r²SCAN run on monoclinic Ni3Pd4(112) (C2/m) finished: work function = 4.79 eV
r²SCAN run on DyMgCo (Cmcm), (010) surface finished: work function = 3.66 eV
r²SCAN run on Dy3SiS2 (Immm), (105) surface finished: work function = 2.92 eV
r²SCAN run on orthorhombic TaNiGe(101) (Pnma), without spin polarization finished: work function = 4.70 eV